- hydroxylated α-cristobalite SiO2(101) with 4.9 single silanols per nm², reaction O-Sb(OEt)2* + Te(SiMe3)2 → O-Sb(OEt)(Te(SiMe3))* + SiMe3(OEt) (ligand swap with a co-reactant; following O-H* + Sb(OEt)3 → O-Sb(OEt)2* + EtOH; the grafted Sb is bonded to one O of the surface), periodic surface cell, 1.63 nm²: rev-vdW-DF2//r2SCAN+rVV10 (remark: not checked against measurements; includes a rearrangement after desorption) desorption energy of the gaseous product -0.18 eV